Simulation summary

- Na2Hf3Cl8 in R3m, #160: rev-vdW-DF2 hole conductivity effective mass (directional harmonic mean) 2.127 mₑ